Calculated properties

Formula	Space group	Case	Functional	Result
Na3Mn2BiO6	C2	+2.25% biaxial strain in the (001) plane	r²SCAN	theoretical minimum direct band gap 1.401 eV
FeNi4	I4/m	-	r²SCAN	theoretical VBM–CBM gap 0.00 eV
Ta9Cu	Cmmm	on the lattice of V9Cu	r²SCAN	average distance from each atom to its closest neighbor 2.488 Å; Ta-site bond length averaged over the 14 nearest neighbours 2.760 Å
FeRhPdMn	I$\bar{4}$m2	P = 9 GPa	PBEsol	length of lattice vector a 3.791 Å; c 7.017 Å; calculated density 10.54 g/cm^3; average distance from each atom to its closest neighbor 2.583 Å; shortest Pd–neighbor distance in the first coordination shell 2.583 Å; longest Pd bond length in the first coordination shell 2.681 Å
Mg$_{2}$SnCdTe$_{4}$	C2/m	-	r²SCAN	formation energy from the elements -0.64 eV atom⁻¹
B$_{4}$SbAsP$_{2}$	Pm	-	M06-2X	theoretical VBM–CBM gap 3.15 eV
Rb$_{2}$FeF$_{5}$	P4/mmm	ε_[001] = -3%, uniaxial	PBEsol+DMFT	theoretical VBM–CBM gap 5.61 eV
SiP$_{2}$O$_{7}$ (silicon pyrophosphate)	P6$_{3}$/m	-	WC	electron band mass 0.68 m0